Computed values

[r²SCAN on r²SCAN+rVV10 geometries] F-terminated m-HfO2(-111) (18.3 F nm⁻²), C atom (bonded to 2 H, O and C) of intact adsorbed EtOH, surface concentration Γ = 0.76 nm⁻² (remark: the surface is metastable, as it has a lower form; a bond of the surface opens): Bader charge of C (ground state) = 0.38 e, Bader charge of C (with the core hole, counting its charge) = -0.60 e, adsorbate's gain of Bader electrons with the core hole (which overstates the charge transfer) = 0.12
[r²SCAN on r²SCAN+rVV10 geometries] non-crystalline SiO2 carrying 4.1 Si-CH3 terminations per nm² of surface, surface C atom (bonded to 3 H; 1.0 Å below the adsorbate-free surface's top heavy atom) beside reacted atomic F (bonded to the surface, from which CH3 came loose), surface concentration Γ = 0.69 nm⁻² (remark: one small patch, and a learned potential made the glass; other products may be lower; less sure, as electrons probably drifted into a level that the hole pulls down): Bader charge of C (with the core hole, counting its charge) = -0.77 e, local spin moment of C (with the core hole) = 0.67 μB
[r²SCAN on r²SCAN+rVV10 geometries] Mo(110)-(2×1) with 0.5 ML of O in threefold hollow sites, C atom (in CH3; bonded to 3 H, and to 2 Mo of the surface) of reacted InMe3 (split into CH3In (on Mo) and 2 × CH3 (on Mo)), surface concentration Γ = 0.89 nm⁻² (remark: other products may be lower): Bader charge of C (ground state) = -0.44 e, Bader charge of C (with the core hole, counting its charge) = -1.26 e, adsorbate's gain of Bader electrons with the core hole (which overstates the charge transfer) = 0.66
[r²SCAN on r²SCAN+rVV10 geometries] amorphous Al2O3 surface with OH at an areal density of 7.2 nm⁻², C atom (bonded to 2 H, C and Ga; one of 3 alike) of intact adsorbed GaEt3, surface concentration Γ = 0.90 nm⁻² (remark: one small patch, and a learned potential made the glass; the surface is metastable, as it has a lower form): Bader charge of C (ground state) = -0.32 e, Bader charge of C (with the core hole, counting its charge) = -1.15 e, adsorbate's gain of Bader electrons with the core hole (which overstates the charge transfer) = 0.10, range of the initial-state C 1s shifts over the like atoms (highest less lowest) = 0.24 eV
[r²SCAN on r²SCAN+rVV10 geometries] H:Si0.5Ge0.5(100)-(2×1) with both atoms of every dimer singly H-terminated, C atom (bonded to H, C and N; one of 2 alike) of intact adsorbed 1,3-dimethylimidazol-2-ylidene, surface concentration Γ = 0.82 nm⁻² (remark: one random arrangement of the alloy; at best metastable, as a reacted form is lower; a bond of the surface opens): Bader charge of C (ground state) = 0.45 e
[r²SCAN on r²SCAN+rVV10 geometries] Si(111), with one H on each top Si atom, C atom (in C5H3F6O2; bonded to 3 F and C; one of 2 alike) of reacted hexafluoroacetylacetone (enol) (turned into C5H3F6O2 (with H from the slab, on Si)), coverage 0.87 per nm² (remark: other products may be lower): Bader charge of C (ground state) = 1.87 e
[r²SCAN on r²SCAN+rVV10 geometries] Ru(0001)-(2×2) with 0.25 ML of O in hcp sites, C atom (in CF; bonded to F, and to 3 Ru of the surface) of reacted CF2 (split into CF (on Ru) and F (on Ru)), surface concentration Γ = 0.99 nm⁻² (remark: other products may be lower): Bader charge of C (ground state) = 0.28 e, Bader charge of C (with the core hole, counting its charge) = -0.24 e, adsorbate's gain of Bader electrons with the core hole (which overstates the charge transfer) = 1.24
[r²SCAN on r²SCAN+rVV10 geometries] β-Si3N4(0001) surface with 6.0 OH and 6.0 NH groups per nm², C atom (in C8H25HfN4; bonded to 3 H and N; C-N 1.48 Å; one of 2 alike) of reacted Hf(NMe2)4 (turned into C8H25HfN4 (with H from the slab, on O)), surface concentration Γ = 0.67 nm⁻² (remark: the surface is metastable, as it has a lower form; other products may be lower): Bader charge of C (ground state) = 0.28 e, Bader charge of C (with the core hole, counting its charge) = -0.80 e, adsorbate's gain of Bader electrons with the core hole (which overstates the charge transfer) = 0.07, range of the initial-state C 1s shifts over the like atoms (highest less lowest) = 0.12 eV